DFT results

Calculations on As1 Ga5 N4 in #160 with r2SCAN yield a cell volume per atom of 13.3 Å3/atom.
With PBEsol, we obtain for O4 Si1 Sn1 in #88 a cell volume per atom of 9.8 Å3/atom.
Calculations on Sc2InYN4 in P4mm with PET-MAD-S 1.6 (machine-learned potential) yield a K0 of 169 GPa.
With r2SCAN+rVV10, we obtain for Mg1 Pb4 S5 in #166 a cell volume per atom of 24.5 Å3/atom.
With HSE06, we obtain for Mo1 Nb1 Si4 in #12 (external pressure of 1.5 GPa) a mean density of states in a window of roughly ±0.2 eV centred on EF of 0.224 states/eV per atom.
With r2SCAN, we obtain for I6 Rb3 Y1 in #148 a cell volume per atom of 51.4 Å3/atom.
Calculations on chalcopyrite BeSnAs2 in #122 with HISS yield a cell volume per atom of 21.8 Å3/atom.
Calculations on B2 Ni1 W1 in #6 with MS0 yield a mean density of states in a window of roughly ±0.4 eV centred on EF of 0.369 states/eV per atom.